When the (110) surface of YHg in Pm-3m (7.8 Å film) is calculated with DFT (PBEsol), the work function is 3.76 eV. We ran DFT (PBE) on the Pt₂GeSi(100) surface in Pmma (7.3 Å thin film) and found that its work function is 4.92 eV. We ran revPBE on the WAs(101̄0) surface in P6₃mc (10.5 Å thin film) and found that its work function is 4.29 eV. We ran r2SCAN meta-GGA on a nanosheet of TaMoSe₄ in C2/m (3 layers thick) and found that its work function is 5.62 eV. We ran DFT (PBE) on a (010) film of PdAuSn8 (about 12 Å thick (on the ordered crystal's own axes), with Bi for the outermost Sn) and found that its work function is 3.92 eV. We ran r2SCAN meta-GGA on the Pt₂NiCd(010) surface in C2/m (8.3 Å thin film) and found that its work function is 4.65 eV. When the FeRu₃(0001) surface in P6₃/mmc (10.4 Å thin film) is calculated with r2SCAN meta-GGA (remark: doubtful), the work function is 5.00 eV. We ran DFT (PBE) on the dhcp palladium(101̄0) surface (4.7 Å thin film) and found that its work function is 5.25 eV. In experiments on Pd (Fm-3m), the work function is 5 eV (polycrystal, outgassed and annealed at high temperature in high vacuum). We ran DFT (PBEsol) on the Fe₅Ni₂(100) surface in C2/m (4.1 Å thin film) and found that its work function is 4.74 eV. We ran DFT-LDA on the TiCuAl(112̄0) surface in P3m1 (5.6 Å thin film) and found that its work function is 3.61 eV. We ran DFT (PBEsol) on the (100) surface of MoAs2 in C2/m (7.9 Å film) and found that its work function is 4.57 eV. When the (010) surface of lautite (CuAsS) in Pnma (7.7 Å film) is calculated with vdW-DF-C09, the work function is 5.17 eV.